crystal, case, functional, remark, quadrupole coupling eQVzz/h of ⁶⁷Zn [MHz], field-gradient asymmetry η, net spin on the atom (in its Voronoi cell) [electrons], net s spin on the atom (in its PAW sphere) [electrons], net p spin on the atom (in its PAW sphere) [electrons]
zincite (zinc monoxide), "Zn-site Sb, charge +2, spin 1/2, about C3v symmetry, nucleus: Zn with 4 O at 1.96 to 2.05 Å, 5.16 Å from the atom with the most spin", HSE, this charge is never the stable one, 12.7, 0.00, 0.002, 0.001, 0.001